First-principles data

At the PBEsol level, Pb2GeMgTe4 in #65 (at 6 GPa) shows a V/N of 27.1 Å³/atom. According to PBEsol, Sn4Ge5Si5 in #160 (-2% biaxial strain in the (0001) plane) has a total energy per atom referenced to zero strain of 9.892 meV atom⁻¹ and an average in-plane normal stress (+ tensile, − compressive) of -3.178 GPa.